Computed values

## cadmium cyanamide (R-3m)
PET-OMAD-S (machine-learned potential) results
G_VRH: 21.48 GPa
isotropic Young's modulus in the Voigt–Reuss–Hill (VRH) scheme: 59.81 GPa
Γ-point frequency of the computational cell's topmost phonon branch: 2030 cm-1
Poisson's ratio νH in the Hill approximation: 0.392
longitudinal wave speed cL in a polycrystal: 4.999 km s⁻¹
vt (polycrystal): 2.105 km s⁻¹

## Ge5PbSi2 (P3m1)
DFT-PBEsol results
V/N: 23.9 Å³ per atom